Q: What does optB88-vdW//r²SCAN+rVV10 give for the reaction CF3C2H4SH → C3H4F3S* + H* (by C-H scission) on bare ruthenium(0001) (supercell area of 1.01 nm²) (remark: not checked against measurements)?
A: The reaction energy from the separated reactants to the adsorbed products, with the surface annealed is -1.77 eV.